Calculated properties

Calculations on Nb3Sb [Pm-3n] with DFT-r2SCAN yield a N(E) within ~0.4 eV of EF of 0.537 states/eV per atom. Calculations on O replacing N in Fe3PdN [Pm-3m, cubic] (12.5% O doping) with DFT-PBEsol yield a N(E) within ~0.4 eV of EF of 0.931 states/eV per atom, a degree of spin polarisation around EF of -55.56 %, a net spin magnetization integrated over the cell of 63.61 μB and a highest spin magnetic moment among all atomic sites of 2.568 μB.